Computed values

Compound	System	Method	Remark	NQCC C_Q for ¹⁷O [MHz]
amorphous InGaZnO$_{4}$ quenched at 270 K/ps	O atom (bonded to 2 Ga; 3.07 Å from the defect) at an O vacancy (charge 0; the missing O was bonded to 2 In and 1 Zn; nearest metals Zn at 1.7 Å, In at 1.8 Å, In at 2.3 Å, Ga at 3.2 Å and Ga at 3.2 Å)	LAK on r²SCAN geometries	such values missed their lab check; a learned potential made the glass	4.39